Simulation summary

Calculations on 3R-InSe with LDA yield an isotropic shear modulus μ (Hill approximation) of 17.89 GPa, a modulus of elasticity (Hill average) of 46.25 GPa, an elastic stiffness constant C11 of 70.66 GPa, an elastic stiffness constant C12 of 26.14 GPa and an elastic stiffness constant C13 of 22.65 GPa.